formula & symmetry & case & theory & result \\
\hline
SrAu3Al2 & P6/mmm & - & PBEsol & bulk modulus K 92 GPa \\
Ba$_3$In$_2$O$_6$ & I4/mmm & +1.5% strain applied along the [100] axis & PET-OMAD-S (machine-learned potential) & energy difference ΔE with respect to the unstrained lattice 0.823 meV/atom; σ$_{uniaxial}$ (tensile > 0) 1.054 GPa \\
HfCuGeSi & P4/nmm & - & MACE-MPA-0 (machine-learned potential) & Voigt–Reuss–Hill shear modulus 76.74 GPa; E$_{Hill}$ 191.0 GPa; elastic stiffness coefficient c$_{11}$ 212.7 GPa; elastic stiffness coefficient c$_{12}$ 91.09 GPa; elastic stiffness coefficient c$_{13}$ 90.11 GPa; elastic stiffness coefficient c$_{33}$ 162.7 GPa \\
Zn$_4$Hg$_2$S$_5$Se & P3m1 & - & Stillinger-Weber (force field) & lowest optical phonon frequency at Γ (imaginary shown as negative) 31.69 cm^-1 \\
Ir$_2$Pt$_3$Ni$_2$ & R3m & - & PBEsol & net magnetization 0.12 μB/atom \\
C$_4$H$_5$N$_3$O$_2$ & P1 & -1.5% strain applied along the [100] axis & HSE06+D3 & maximum first-shell N–neighbour separation r$_{max}$ 1.450 angstrom \\
Cs4SrCaMg2Bi4 & P1 & - & r²SCAN & electron effective mass m* 0.15 m0 \\
Mg$_6$O$_5$Se & C2/m & - & r²SCAN & electron effective mass m* 0.31 m0 \\
MgSc2Ni & P4/mmm & - & PBEsol & density of states N(E) averaged over approximately E$_F$ ± 0.2 eV 0.801 states/eV per atom; Fermi-surface average of v$_F$ 3.822 10⁵ m/s \\
Cu$_3$Ag & Pm$\bar{3}$m & lattice parameters set to Pt$_3$Ag values & N12-SX & computed E$_g$ 0.00 eV \\
MgBeZn2Se4 & Aem2 & - & HSE06 & atomic volume 22.2 Å³ per atom \\
BaAu$_2$VSe$_4$ & I222 & ferromagnetic & LDA & density of states N(E) averaged over approximately E$_F$ ± 0.4 eV 0.378 states/eV per atom; spin polarisation of the electronic states near the Fermi level 77.79 %; largest single-site spin moment (m$_{max}$) 0.928 μ_B \\